Simulation summary

compound & symmetry & case & theory & remark & result \\
\hline
AgAl2 & Fm-3m & - & r²SCAN & - & theoretical band gap 0.00 eV \\
(2 1 1)-oriented Li₂BaGeTe₄ surface & I4̄2m, No. 121 & - & r2SCAN+rVV10 & - & surface energy 0.46 J/m2 \\
Hf$_{2}$In$_{2}$N & P$\bar{3}$m1, No. 164 & interstitial He & r²SCAN & - & binding energy of one added He atom -1.73 eV; volume that one added He atom takes up 7.1 Å³; change of the cell's net moment with one He atom added 0.00 μB \\
Mg$_{3}$Os$_{2}$O$_{8}$ & C2/m, No. 12 & - & r²SCAN & - & density 6.78 g/cm³; energy above competing phases 30 meV/atom; cohesive energy 5.37 eV/atom \\
Zn19Hf11Zr8TaN40 & Cm & - & r²SCAN & - & density 8.02 g/cm³; states at Fermi level 0.134 per eV per atom \\
Al$_{2}$TaS$_{6}$ (20$\bar{2}$1) surface & P$\bar{3}$1m, No. 162 & - & r2SCAN+D4 & - & surface energy 0.31 J/m2 \\
Y$_{2}$O$_{2}$Te & I4/mmm, No. 139 & - & HSE06 & - & theoretical least direct gap 3.06 eV \\
SnTa$_{2}$TeO$_{10}$ & P1, No. 1 & - & r²SCAN & - & volume 11.8 Å³/atom \\
GeSbSe & C2/m & - & the study of doping limits (r2SCAN+rVV10, against HSE06's band edges) & - & p-type doping limit above the valence-band top -0.09 eV \\
Sr$_{4}$O$_{3}$(O$_{2}$) & P4/mmm, No. 123 & - & r²SCAN & - & net moment 0.00 μB/atom \\
LiAcMo$_{6}$Se$_{6}$S$_{2}$ & P1, No. 1 & neutral Se vacancy, Se-rich & r2SCAN+rVV10 & - & defect formation energy 3.80 eV \\
LaIr$_{2}$Ge$_{2}$ & I4/mmm, No. 139 & - & r²SCAN & - & shear modulus 88 GPa; Young's modulus 218 GPa \\
Hg$_{2}$Nb$_{2}$O$_{7}$ pyrochlore & - & ion: O, by: vacancy, directions: 1 & a learned potential (on structures that it relaxed and DFT didn't) & here with no correction for the supercell's size & migration barrier for O by vacancies along the easiest path, by a learned potential 0.18 eV \\
Ta3N5 & Cmcm & - & r2SCAN+rVV10 & - & shear modulus 109 GPa; Young's modulus 286 GPa \\
β-SeO$_{2}$ & - & - & r2SCAN+rVV10 & - & bulk modulus 31 GPa \\
Tl$_{2}$Cu$_{3}$SnO$_{6}$ & P$\bar{3}$m1, No. 164 & - & r2SCAN+U+rVV10 & - & shear modulus 33 GPa; Young's modulus 82 GPa \\